Simulation summary

Task: estimate the BEEF-vdW result for LiO2Cl (Cmcm) (at 1 GPa).
Answer: computed band gap 2.74 eV

Q: What does DFT (PBEsol) give for orthorhombic AgSbSe (Pmn2_1)?
A: The density of states within about 0.2 eV of the Fermi energy is 0.342 states/eV per atom, the isotropic shear modulus μ (Hill approximation) is 11.39 GPa, the VRH Young's modulus is 32.30 GPa, the direction-averaged Drude plasma frequency is 3.686 eV, the directionally averaged resistivity–mean free path product is 22.79 10⁻¹⁶ Ω m² and the νH is 0.418.

Q: What does optPBE-vdW give for tetragonal NbGeSe (P4/nmm)?
A: The computed band gap is 0.00 eV.

Q: What does DFT (PBEsol) give for orthorhombic NbAuLi (Cmme) (under 6 GPa pressure) (remark: without LO-TO splitting)?
A: The maximum zone-center phonon frequency (no LO-TO splitting) is 463 cm^-1.

Q: What does DFT-LDA give for trigonal TaSnSSe3 (P3m1)?
A: The density of states within about 0.2 eV of the Fermi energy is 0.561 states/eV per atom.

Q: What does r2SCAN meta-GGA give for trigonal TiMoNi2Zn2 (P-3m1)?
A: The ρλ along the c-axis is 19.70 10⁻¹⁶ Ω m².

Q: What does r2SCAN meta-GGA give for rhombohedral Zn7SeTe6 (R3m)?
A: The cell volume per atom is 27.7 Å^3/atom.

Task: estimate the rev-vdW-DF2 result for tetragonal HfTaIn4 (P4/mmm).
Answer: bulk modulus B 86 GPa